Crystal & System & Functional & Mean bond length from Y to the ligand's carboxyl O [Å] & Mean bond length from Y to water [Å] & Number of hydrogen bonds donated to the outer waters & Number of hydrogen bonds accepted from the outer waters \\
\hline
aqueous species Y(C2O4)(H2O)7⁺ & tricapped trigonal prismatic, singlet, ligand bound by 2 carboxyl O; ligand, in any protonation state: oxalate & B3LYP-D4/C-PCM with 12 explicit outer waters & 2.402 & 2.477 & 13 & 7 \\